Calculated properties

r2SCAN-L gives monoclinic AlGaB2N4 in Pm a hole mass (harmonic mean over directions) of 0.766 m_e.

vdW-DF3-opt2 gives orthorhombic Zn3BeSeTeS2 in Pmm2 (remark: doubtful) a hole mass (harmonic mean over directions) of 0.459 m_e.

r2SCAN+D3(BJ)-ATM+SOC predicts that rhombohedral Ag3Cs3P2 in R-3m has a hole mass (harmonic mean over directions) of 1.134 m_e.

r2SCAN predicts that BaCaMo2O8 in I-4 (remark: doubtful) has a hole mass (harmonic mean over directions) of 2.572 m_e.

SCAN+rVV10 predicts that tetragonal SnCdNaKS4 in I-4 has a hole mass (harmonic mean over directions) of 0.922 m_e.

r2SCAN gives monoclinic AuK3RbICl2 in Pm (remark: doubtful) a hole mass (harmonic mean over directions) of 1.679 m_e.

PBEsol gives tetragonal CdRb2O2 in I4/mmm a hole mass (harmonic mean over directions) of 1.942 m_e, a shear modulus (Hill average) of 12.20 GPa, a Young's modulus (Hill average) of 31.98 GPa, an elastic constant C11 of 36.32 GPa and an elastic constant C12 of 16.21 GPa.

r2SCAN predicts that triclinic PbB2ZrS3O3 in P1 (remark: doubtful) has a hole mass (harmonic mean over directions) of 1.462 m_e.

HSE06+D3(BJ) predicts that rhombohedral Ga2SrH6 in R3m (remark: doubtful) has a hole mass (harmonic mean over directions) of 0.957 m_e.

SG4 predicts that orthorhombic Ga5P4Sb in Imm2 has a hole mass (harmonic mean over directions) of 0.270 m_e.

PBEsol predicts that monoclinic SnTi2Ca2SiO10 in C2 (remark: doubtful) has a hole mass (harmonic mean over directions) of 1.798 m_e.

LMBJ gives rhombohedral InCdPTe in R3m a hole mass (harmonic mean over directions) of 0.251 m_e.